First-principles data

Within rev-vdW-DF2//r2SCAN+rVV10, trimethylaluminium adsorbed on amorphous SiO2 with 4.1 OH per nm² (1.45 nm² cell) (remark: not checked against measurements; one patch of a glass that a learned potential made; the slab has a lower form) is found to have a molecular adsorption energy (negative if bound) of -0.95 eV.
Diffusion of the O_F-Va_F complex in CaF₂ [#225] (path: the lowest for long-range travel, charge 0) was studied in r2SCAN (remark: not checked against measurements), where its migration barrier equals 1.01 eV, its migration volume (positive if pressure raises the barrier) equals 0.6 Å³, its slope of the migration barrier with tensile biaxial strain in the (001) plane (minimum over orientations) equals -81 meV/%, its slope of the migration barrier with tensile biaxial strain in the (001) plane (maximum over orientations) equals 34 meV/%, its slope of the migration barrier with tensile strain under uniaxial stress along [110] (minimum over orientations) equals -50 meV/% and its slope of the migration barrier with tensile strain under uniaxial stress along [110] (maximum over orientations) equals 9 meV/%.
the reaction CHCHCCHCH* → CHCHC* + C₂H₂* on Si-terminated PtSi(011) (axes b < a < c) was studied in harmonic transition-state theory on r2SCAN+rVV10//rev-vdW-DF2 (remark: the same calculation in rev-vdW-DF2 missed its lab check on barriers; a lower minimum than the products' lies just after the saddle), where its log10 of the backward rate constant in s⁻¹ (300 °C, per site at unit coverages) equals 0.9.
A Ga atom (bonded to 4 O; 3.91 Å from the defect) at interstitial H (charge -1; as a hydroxyl; nearest metals Zn at 2.4 Å, Zn at 2.6 Å, Zn at 2.6 Å, Ga at 2.7 Å and In at 2.7 Å) in non-crystalline In–Ga–Zn oxide with [In]:[Ga]:[Zn] = 1:1:4 was studied in r2SCAN (remark: not checked against measurements; a learned potential made the glass; the structure isn't a minimum in HSE06; it may ionize in a larger cell; metals trap two of the electrons, and in HSE06 such forms are almost never as stable as charge +1; without the cell's charged background, about 0.2 eV higher per unit of positive charge; with the core hole its sign may differ), where its initial-state Ga 1s binding-energy shift (relative to its element's mean in the defect-free film) equals 0.10 eV and its initial-state Ga 1s binding-energy shift (relative to the same atom without the defect) equals 0.07 eV.
Within r2SCAN-D4//ωB97X-D3(BJ), the gas-phase ion-pair formation e⁻ + InMe(SH) → In(SH)⁺ + CH3⁻ + e⁻ (remark: not checked against measurements) is found to have a thermochemical threshold energy at 0 K of 9.40 eV.
Within unimolecular rate theory on r2SCAN-D4//PBE0-D3(BJ), gaseous WOCl4 (10 Pa diluted in 100 Pa N₂) (remark: the same calculation in ωB97M-V missed its lab check on main-group rates) is found to have a log10 of an upper bound on the total one-step unimolecular decomposition rate in s⁻¹ (100 °C) of -24.6, a log10 of an upper bound on the total one-step unimolecular decomposition rate in s⁻¹ (200 °C) of -15.8, a log10 of an upper bound on the total one-step unimolecular decomposition rate in s⁻¹ (300 °C) of -10.2, a log10 of an upper bound on the total one-step unimolecular decomposition rate in s⁻¹ (400 °C) of -6.5 and a temperature at which an upper bound on the total one-step unimolecular decomposition rate reaches 0.01 s⁻¹ of 600 °C.
Within DD-PBE0, N_O in amorphous In-Ga-Zn-O (In:Ga:Zn = 3:1:2) (O site with Zn–O bonds of 1.93 and 2.22 Å and In–O bonds of 2.17 and 2.26 Å before substitution) (remark: a learned potential made the glass; not checked against measurements, and a related check on crystals missed; a single hole may be bound too weakly; one site in one model) is found to have an effective correlation energy U of 0.12 eV.
Within r2SCAN+rVV10//rev-vdW-DF2, the reaction Ni(PF3)* → Ni* + PF3* on Ni-terminated δ-Ni2Si(100) (axes b < a < c) (remark: this method puts whole depositions too far uphill) is found to have a reaction energy (each species adsorbed separately) of 0.00 eV.
An In atom (bonded to 6 O; 3.91 Å from the defect) at an O vacancy holding one H (charge +1; as H on metal; the missing O was bonded to 3 Ga; nearest metals Ga at 1.8 Å, Ga at 1.8 Å, Ga at 2.2 Å, Ga at 3.5 Å and Ga at 3.9 Å) in amorphous In-Ga-O with In:Ga = 1:5 was studied in r2SCAN (remark: such values missed their lab check, which had only other elements; a learned potential made the glass; the sign means little, as η is near 1), where its quadrupole coupling C_Q of ¹¹⁵In equals 123 MHz and its field-gradient asymmetry η equals 0.90.
Rh cluster with 4 atoms on W(110) (best structure from the search, no reaction with the substrate) was studied in PBEsol (remark: the same calculation in r2SCAN+rVV10 missed its lab check), where its binding energy per atom against isolated adatoms (positive if bound) equals 0.17 eV, its energy to detach one atom as an isolated adatom equals 0.32 eV, its energy per atom relative to the bulk metal equals -0.58 eV, its binding energy per atom against free atoms (positive if bound) equals 7.25 eV and its energy to split into adsorbed clusters of 2 and 2 atoms equals 0.51 eV.
Within PBEsol, the O vacancy in W(110)/a-Al₂O₃/W(110) with Δn_O = +6.2 nm⁻² (interface #1, 1.3 Å from the electrode's outermost atomic layer, first shell of 1 Al and 3 W, 8.8×10¹³/cm²) (remark: one site in one model; includes a wider rearrangement of the stack; not checked against measurements) is found to have a formation energy at the electrode's Fermi level (against O2 molecules) of 4.14 eV, a scavenging energy to move this site's O into the electrode (negative if favourable) (between the electrode's inner atoms) of 4.30 eV and an energy to move this site's O to the nearer interface (negative if favourable) of -0.23 eV.
ZrSi2-type LuGe₂ (crystal structure from r2SCAN, cell edges c, a, b in order of increasing length) was studied in PBEsol, where its ballistic conductance per area (across the (111) plane) equals 0.634 ×10¹⁵ S/m².
Substitutional Si on the Hf site next to an interstitial Cu atom in monoclinic HfO₂ (minimum-energy configuration at every charge state) was studied in r2SCAN (remark: not checked against measurements), where its relaxation volume (charge +2, Fermi level at the valence band top) equals -0.5 Å³ and its relaxation volume (charge +2, Fermi level at the conduction band bottom) equals 1.3 Å³.
the gas-phase dissociative ionization e⁻ + WOF4(OMe2) → WOF3(OMe2) + F⁺ + 2 e⁻ was studied in r2SCAN-D4//ωB97X-D3(BJ) (remark: not checked against measurements), where its thermochemical threshold energy at 0 K equals 22.97 eV.
Within scalar-relativistic r2SCAN, an isolated neutral Ta–Pt atom pair (most stable electronic state found) is found to have a highest occupied orbital energy (1 Å apart) of -4.68 eV, a highest occupied orbital energy (1.1 Å apart) of -4.84 eV, a highest occupied orbital energy (1.2 Å apart) of -4.30 eV, a highest occupied orbital energy (1.3 Å apart) of -4.01 eV, a highest occupied orbital energy (1.4 Å apart) of -3.00 eV and a highest occupied orbital energy (1.5 Å apart) of -3.79 eV.
Within TASK, a near-interface Si dangling bond with three Si back-bonds at HfSiO₄/Si(001) (depth 0.6 Å in the Si, lower (001) face against HfSiO₄, interface 2) (remark: one site in one model; the same calculation in HSE06 failed its lab check) is found to have an effective correlation energy U (charge 0) of 0.85 eV.
Within r2SCAN, the 78 O atoms in amorphous Ga-Zn-O with Ga:Zn = 1:5 (melt-quench model no. 1, without defects) (remark: not checked against measurements; a learned potential made the glass) is found to have a standard deviation over atoms of the initial-state O 1s shift of 0.35 eV, a lowest initial-state O 1s binding-energy shift (relative to their mean) of -0.86 eV and a highest initial-state O 1s binding-energy shift (relative to their mean) of 1.13 eV.
An O atom (neighbours Ga at 1.91 Å (which has 5 O), Zn at 1.97 Å (4 O), In at 2.17 Å (6 O), Zn at 2.34 Å (5 O); 2.36 Å from the defect) at interstitial H (charge 0; as H on metal; nearest metals Ga at 1.9 Å, Zn at 2.6 Å, Ga at 2.7 Å, Ga at 2.8 Å and In at 2.9 Å) in non-crystalline In–Ga–Zn oxide with [In]:[Ga]:[Zn] = 2:1:1 was studied in HSE06 on r2SCAN geometries (remark: a learned potential made the glass; this form is never the stable one in HSE06), where its net s spin on the atom (in its PAW sphere) equals 0.003 electrons and its net p spin on the atom (in its PAW sphere) equals 0.135 electrons.
gas-phase dissociative attachment (e + Pt(O₂CH) → O₂CH + Pt⁻) was studied in CCSD(T)//ωB97X-D3(BJ) (remark: not checked against measurements), where its thermochemical threshold energy at 0 K equals 1.05 eV.
Ga on Be's site in wurtzite BeO [P63mc] (charge +1, no free-carrier scattering, 1e20 defects/cm³, averaged over directions) was studied in HSE06 (partly with r2SCAN force constants) + T-matrix and Boltzmann transport (remark: the same calculation in r2SCAN missed its lab check on dopants that give free carriers; the defect's scattering is probably a little low), where its lattice thermal conductivity at 300 K (with only the defect's force-constant change) equals 272 W/(m K).
Within optB88-vdW//rev-vdW-DF2, Ir(cyclo[C(CHCH3)CHCHCHCH])(chd) adsorbed on Ir(111) (chd: 1,3-cyclohexadiene) (remark: the same calculation in rev-vdW-DF2 missed its lab check) is found to have a formation energy (against Ir(s), CH4(g) and H2(g)) of 10.50 eV.
Within r2SCAN+rVV10, h-BN-like Al₀.₆₇Sc₀.₃₃N with 8.33% B substitution on the cation sublattice, layers constrained to be planar (epitaxially strained to the (0001) plane of the wurtzite phase at 0% biaxial strain, single Al₂₈Sc₁₆B₄N₄₈ SQS) is found to have a volume per cation site of 20.99 Å³, a c/a ratio of 1.418 and a mean in-plane stress (positive if tensile) of -12.5 GPa.
an isolated neutral Zn–Ba atom pair (lowest-energy electronic solution found, vs. two non-interacting atoms) was studied in scalar-relativistic PBE0 (remark: not checked against measurements), where its interaction energy (0.3 Å apart) equals 9899.7 eV, its interaction energy (0.35 Å apart) equals 6679.0 eV, its interaction energy (0.4 Å apart) equals 4672.3 eV, its interaction energy (0.45 Å apart) equals 3278.2 eV, its interaction energy (0.5 Å apart) equals 2354.6 eV and its interaction energy (0.6 Å apart) equals 1312.0 eV.
Within HSE06-D3//r2SCAN+rVV10, CoCp(CO)2 adsorbed on fluorinated α-Al2O3(0001), with 15.3 bridging F per nm² (molecularly adsorbed at 0.73 per nm²) (remark: not checked against measurements) is found to have an adsorption energy (negative if bound) of -0.56 eV.